compound  space group  system  method  remark  result
ordered Sn0.25Ge0.75  P3m1  antimony at the germanium position (next to 4 Ge), 1 out of 27  DFT-r2SCAN  doubtful  DOS near EF (about ±0.4 eV) 0.132 states/eV per atom
AuCuInLu  F-43m  -  DFT-r2SCAN  -  DOS near EF (about ±0.4 eV) 0.330 states/eV per atom
CdSeTeZn  R3m  arsenic at the selenium position, 1 out of 7  MACE-MPA-0 (machine-learned potential)  -  substitution energy 1.28 eV
rutile-type PdF2  P42/mnm  (100) surface, 9.6 Å film  vdW-DF-cx  -  calculated band gap 0.00 eV
Pt2CuAl  P4/mmm  Ag substituting for Cu, 25% Ag  DFT-PBEsol  -  DOS near EF (about ±0.4 eV) 0.219 states/eV per atom
(110) germanium diselenide surface  I-42d  film 8.5 angstroms in thickness  DFT (LDA)  -  CBM depth below vacuum 4.88 eV
(010) Ge2RbRu2 surface  Fddd  film 5.3 angstroms in thickness  optB88-vdW  -  work function 2.73 eV
(010) AgAlSSe surface  Cc  film 4.1 angstroms in thickness  DFT (LDA)  -  E_vac − E_VBM 6.32 eV